Simulation summary

Task: estimate the ωB97M-V//ωB97X-D3(BJ) result for the gas-phase abstraction Ti(N(CH3)2)2Cl2 + OH → Ti(CH3NCH2)(N(CH3)2)Cl2 + H2O (remark: this method missed its lab check on transition metals' reaction enthalpies).
Answer: reaction enthalpy at 298 K -183.6 kJ/mol, Gibbs energy of reaction at 100 °C and 1 bar -188.4 kJ/mol, Gibbs energy of reaction at 200 °C and 1 bar -189.1 kJ/mol, Gibbs energy of reaction at 300 °C and 1 bar -189.7 kJ/mol and Gibbs energy of reaction at 400 °C and 1 bar -190.2 kJ/mol

Task: estimate the PBE0-D3(BJ)//ωB97X-D3(BJ) result for the gas-phase protolysis Ni(CH3O)Cl + CH3OH → Ni(CH3O)2 + HCl (remark: the same calculation in ωB97M-V missed its lab check on transition metals' reaction enthalpies).
Answer: reaction enthalpy at 298 K 73.1 kJ/mol